* bilayer of WSiGeN4 (N-Ge-N-W-N-Si-N from the bottom) on WSi2N4 in AbBcBbA BcCaCcB stacking, stacking sequence read from the bottom up, capital letters denote anions, lattice-matched by strain: rev-vdW-DF2 (remark: not checked against measurements) valence band maximum relative to the vacuum above -4.589 eV, conduction band minimum relative to the vacuum above -3.409 eV
* one HCl molecule on free-standing trigonal-prismatic (1H) monolayer MoS$_{2}$ with a single-ring pore of three Mo and three S columns, dissociated and chemically bound to the sheet: HSE06-D3(BJ) on r2SCAN+rVV10 geometries (remark: one such state, which may not be the lowest) net spin moment 2 μB, size of the largest atomic moment that opposes the main one (in its PAW sphere) 0.28 μB, size of the largest atomic moment (in its PAW sphere) 1.67 μB, calculated gap between the filled and empty levels at Γ (in a periodic sheet of 72 atoms) 0.84 eV